## intermetallic YAu₂In (space group No. 194)
DFT (r2SCAN) results
electric field gradient (EFG) Vzz at gold nuclei: -5.70 ×10²¹ V/m²
gold electric field gradient (EFG) asymmetry parameter: 0.00
Au quadrupolar coupling constant CQ (absolute value): 75.4 MHz
highest Au NQR frequency: 37.7 MHz

## Mn₂La₂GeSi (space group No. 99)
DFT (r2SCAN) results
electric field gradient (EFG) Vzz at manganese nuclei: -0.46 ×10²¹ V/m²
manganese electric field gradient (EFG) asymmetry parameter: 0.69
Mn quadrupolar coupling constant CQ (absolute value): 3.66 MHz
highest Mn NQR frequency: 1.02 MHz
electric field gradient (EFG) Vzz at germanium nuclei: 2.97 ×10²¹ V/m²
germanium electric field gradient (EFG) asymmetry parameter: 0.00

## Ba3Ir2Sn4 (space group C2/m)
DFT (r2SCAN) results
electric field gradient (EFG) Vzz at iridium nuclei: 10.9 ×10²¹ V/m²
iridium electric field gradient (EFG) asymmetry parameter: 0.05
Ir quadrupolar coupling constant CQ (absolute value): 215 MHz
highest Ir NQR frequency: 107 MHz

## intermetallic MgPtZn₃ (space group No. 63)
DFT (r2SCAN) results
electric field gradient (EFG) Vzz at platinum nuclei: -11.0 ×10²¹ V/m²
platinum electric field gradient (EFG) asymmetry parameter: 0.77

## Fr2HgI4 (space group P21/m)
r2SCAN+rVV10 results
electric field gradient (EFG) Vzz at mercury nuclei: 5.44 ×10²¹ V/m²
mercury electric field gradient (EFG) asymmetry parameter: 0.70
Hg quadrupolar coupling constant CQ (absolute value): 50.9 MHz
highest Hg NQR frequency: 27.5 MHz

## intermetallic IrZnGa₂ (space group No. 63)
DFT (r2SCAN) results
electric field gradient (EFG) Vzz at iridium nuclei: 20.7 ×10²¹ V/m²
iridium electric field gradient (EFG) asymmetry parameter: 0.57
Ir quadrupolar coupling constant CQ (absolute value): 408 MHz
highest Ir NQR frequency: 215 MHz

## C15H10BrHgI2N3O (space group P21/m)
r2SCAN+rVV10 results
electric field gradient (EFG) Vzz at mercury nuclei: -44.6 ×10²¹ V/m²
mercury electric field gradient (EFG) asymmetry parameter: 0.72
Hg quadrupolar coupling constant CQ (absolute value): 418 MHz
highest Hg NQR frequency: 226 MHz
oxygen electric field gradient (EFG) asymmetry parameter: 0.04

## Ir2Sn3 (space group P63/mmc)
DFT (r2SCAN) results
electric field gradient (EFG) Vzz at iridium nuclei: -21.8 ×10²¹ V/m²
iridium electric field gradient (EFG) asymmetry parameter: 0.00
Ir quadrupolar coupling constant CQ (absolute value): 430 MHz
highest Ir NQR frequency: 215 MHz

## BaAu4Ge12 (space group Im-3)
DFT (r2SCAN) results
electric field gradient (EFG) Vzz at gold nuclei: 10.5 ×10²¹ V/m²
gold electric field gradient (EFG) asymmetry parameter: 0.00
Au quadrupolar coupling constant CQ (absolute value): 139 MHz
highest Au NQR frequency: 69.5 MHz

## intermetallic La₆PdAu (space group No. 139)
DFT (r2SCAN) results
electric field gradient (EFG) Vzz at gold nuclei: -4.66 ×10²¹ V/m²
gold electric field gradient (EFG) asymmetry parameter: 0.00

## intermetallic Ti₂Nb₆Pt (space group No. 12)
DFT (r2SCAN) results
electric field gradient (EFG) Vzz at platinum nuclei: -5.40 ×10²¹ V/m²
platinum electric field gradient (EFG) asymmetry parameter: 0.77

## gadolinium gold aluminum germanide GdAuAl₄Ge₂ (space group No. 166)
DFT (r2SCAN) results
electric field gradient (EFG) Vzz at gold nuclei: 7.05 ×10²¹ V/m²
gold electric field gradient (EFG) asymmetry parameter: 0.00

## intermetallic Ba₆RhPdAu₂ (space group No. 146)
DFT (r2SCAN) results
electric field gradient (EFG) Vzz at rhodium nuclei: 0.03 ×10²¹ V/m²

## intermetallic Mg₄AgAu₂ (space group No. 166)
DFT (r2SCAN) results
electric field gradient (EFG) Vzz at gold nuclei: 1.77 ×10²¹ V/m²
gold electric field gradient (EFG) asymmetry parameter: 0.00
Au quadrupolar coupling constant CQ (absolute value): 23.4 MHz
highest Au NQR frequency: 11.7 MHz

## intermetallic Nb₂IrGa₃ (space group No. 194)
DFT (r2SCAN) results
electric field gradient (EFG) Vzz at niobium nuclei: -0.28 ×10²¹ V/m²
Nb quadrupolar coupling constant CQ (absolute value): 2.14 MHz
highest Nb NQR frequency: 0.357 MHz
electric field gradient (EFG) Vzz at iridium nuclei: 2.51 ×10²¹ V/m²
iridium electric field gradient (EFG) asymmetry parameter: 0.00

## barium gold fluoride BaAu₂F₁₂ (space group No. 115)
r2SCAN+rVV10 results
electric field gradient (EFG) Vzz at gold nuclei: -5.20 ×10²¹ V/m²
gold electric field gradient (EFG) asymmetry parameter: 0.29

## scandium iridium silicide Sc₅Ir₄Si₁₀ (space group No. 127)
DFT (r2SCAN) results
electric field gradient (EFG) Vzz at iridium nuclei: -9.60 ×10²¹ V/m²
iridium electric field gradient (EFG) asymmetry parameter: 0.28
Ir quadrupolar coupling constant CQ (absolute value): 189 MHz
highest Ir NQR frequency: 96.0 MHz

## intermetallic CrIr (space group No. 62)
DFT (r2SCAN) results
electric field gradient (EFG) Vzz at iridium nuclei: 4.93 ×10²¹ V/m²
iridium electric field gradient (EFG) asymmetry parameter: 0.58

## intermetallic Fe₃RhIr₂ (space group No. 65)
DFT (r2SCAN) results
electric field gradient (EFG) Vzz at iridium nuclei: 1.59 ×10²¹ V/m²
iridium electric field gradient (EFG) asymmetry parameter: 0.30
Ir quadrupolar coupling constant CQ (absolute value): 31.4 MHz
highest Ir NQR frequency: 16.0 MHz

## AcPtAl2Ge (space group I4mm)
DFT (r2SCAN) results
electric field gradient (EFG) Vzz at germanium nuclei: -0.47 ×10²¹ V/m²
Ge quadrupolar coupling constant CQ (absolute value): 2.22 MHz
highest Ge NQR frequency: 0.370 MHz

## barium gold gallium germanide Ba₂AuGa₃Ge₄ (space group No. 115)
DFT (r2SCAN) results
electric field gradient (EFG) Vzz at gold nuclei: -5.78 ×10²¹ V/m²
gold electric field gradient (EFG) asymmetry parameter: 0.00

## intermetallic HfCu₂Au₈ (space group No. 12)
DFT (r2SCAN) results
electric field gradient (EFG) Vzz at hafnium nuclei: -4.71 ×10²¹ V/m²
hafnium electric field gradient (EFG) asymmetry parameter: 0.36
Hf quadrupolar coupling constant CQ (absolute value): 383 MHz
highest Hf NQR frequency: 81.1 MHz

## La2RhPt7Ge (space group Amm2)
DFT (r2SCAN) results
electric field gradient (EFG) Vzz at rhodium nuclei: -2.32 ×10²¹ V/m²
rhodium electric field gradient (EFG) asymmetry parameter: 0.26

## intermetallic Cu₃Au₄Al (space group No. 139)
DFT (r2SCAN) results
electric field gradient (EFG) Vzz at gold nuclei: -5.99 ×10²¹ V/m²
gold electric field gradient (EFG) asymmetry parameter: 0.53
Au quadrupolar coupling constant CQ (absolute value): 79.2 MHz
highest Au NQR frequency: 41.4 MHz